Computed values

Compound	Symmetry	Method	ΔEf [eV per atom]
La2Zn4GaGe3	P-4m2	r2SCAN meta-GGA	-0.54